Simulation summary

## one Ni atom on free-standing pristine monolayer 1T-SnS2, where it lands
r²SCAN+rVV10 results
Hirshfeld magnetic moment of Ni: 0.00 μ_B
net spin moment: 0 μ_B
nearest-neighbour Ni–Sn distance: 2.36 Å

## single Ni atom on a freestanding 1L graphene sheet with no defects, at the saddle point for penetration through the sheet
r²SCAN+rVV10 results
remark: the spin state depends on the k-mesh
Hirshfeld magnetic moment of Ni: 0.00 μ_B
net spin moment: 0 μ_B

## Ni adatom on free-standing single-layer 1H-MoS2 under 2% biaxial tensile strain, with one S vacancy in the top face and one in the bottom face as close as possible, at the saddle point for penetration through the sheet
r²SCAN+rVV10 results
remark: the spin state depends on the k-mesh; the top is a crossing of two electronic states
Hirshfeld magnetic moment of Ni: 0.00 μ_B
net spin moment: 0 μ_B